DFT results

formula	symmetry	system	functional	remark	result
MgTi2O4	I41/a	-	r2SCAN+U	-	cell volume per atom 11.2 Å3/atom
WBa2O5	Pnma	gap: HSE06, wavelength: 589, thickness: 500	r2SCAN	-	calculated Kane energy EP of the lowest direct interband transition 0.27 eV
A15 V3Pt	Pm-3n	-	G0W0@r2SCAN	-	hot-electron lifetime at 2 eV (G0W0) 4.0 fs; single-shot GW inelastic MFP of excited electrons at 2 eV 0.7 nm; single-shot GW inelastic MFP of excited electrons at 5 eV 0.6 nm; G0W0 hole lifetime at 2 eV 4.2 fs; hot-hole inelastic mean free path λh at 2 eV from one-shot GW 0.8 nm
LiNbO3-type zinc tin trioxide	R3c	-	PBEsol	-	net magnetic moment μ 0.00 μB/atom
MoP (molybdenum monophosphide)	Pnma	-	r2SCAN	-	E_f -0.61 eV per atom
HfSc	Pmma	spin-orbit: if heavy	the Boltzmann equation for a metal (r2SCAN, scaled by Ziman's formula, with PBEsol's spin-orbit correction)	-	resistivity due to phonon scattering at 77 K, calculated with Ziman's formula 13.93 micro-ohm cm
In5Sc3	Cmmm	-	r2SCAN	-	rigidity modulus 38 GPa; elastic modulus 95 GPa
GaNiV2	F-43m	-	r2SCAN	the magnetic order is undecided	maximum on-site magnetic moment 1.50 Bohr magnetons; magnetic polarization J 0.00 T; magnitude of the spin polarisation P at the Fermi energy 0.00 %; energy advantage of parallel spin alignment over the best alternative arrangement -15 meV per magnetic atom